Calculated properties

When Ta4VCN4 (space group Cm, monoclinic) (+3% uniaxial strain parallel to [001]) is calculated with r2SCAN meta-GGA, the a-axis length is 12.33 Å, the length of lattice vector b is 2.915 Å, the unit-cell edge length c is 5.991 Å, the ρ is 13.05 g/cm³, the mean nearest-neighbour distance is 2.174 Å and the minimum first-shell distance around C is 2.174 Å.
When B1 InN is calculated with rev-vdW-DF2, the Poisson's ratio (Hill) is 0.246, the polycrystalline longitudinal sound velocity is 5.982 km/s, the shear sound speed (polycrystalline) is 3.470 km/s and the Debye characteristic temperature from elastic data is 486.4 K. Experiment gives InN (wurtzite, P63mc) a Debye temperature of 660 K (calorimetric, calorimetry).
We ran DFT-LDA on argutite (GeO2) (at 15 GPa) and found that its calculated band-gap energy is 2.24 eV. Measurements on GeO2 (rutile, P42/mnm) at ambient pressure find a band gap of 4.68 eV.
When NaBiO3 (space group R3c, rhombohedral) is calculated with GW (G0W0@PBEsol), the calculated band-gap energy is 1.43 eV. When NaBiO3 (R-3) is measured, the band gap is 2.6 eV.